{"compound": "hydroxylated α-Al2O3(0001) termination with 15.3 μ-OH/nm²", "system": "surface Al atom (bonded to 5 O, and to F of the adsorbate; 1.3 Å below the adsorbate-free surface's top heavy atom; one of 2 alike) beside reacted SnF4 (split into F3HOSn (with OH from the slab, on O) and F (on Al)), surface concentration Γ = 0.73 nm⁻²", "method": "PBEsol ΔSCF on r2SCAN+rVV10 geometries", "remark": "its lab check passed, but had no case like this; other products may be lower", "core-level Al 2p3/2 binding-energy shift (relative to the substrate's own line) [eV]": 0.42}
{"compound": "pristine RuAl(110)", "system": "surface Al atom (bonded to 6 Ru and Al, and to N and Si of the adsorbate; 0.2 Å above the adsorbate-free surface's top heavy atom) beside reacted SiH3(NEt2) (split into C4H11NSi (on Al and Ru) and 2 × H (on Ru)), surface concentration Γ = 1.00 nm⁻²", "method": "PBEsol ΔSCF on r2SCAN+rVV10 geometries", "remark": "its lab check passed, but had no case like this; other products may be lower", "core-level Al 2p3/2 binding-energy shift (relative to the substrate's own line) [eV]": 0.63}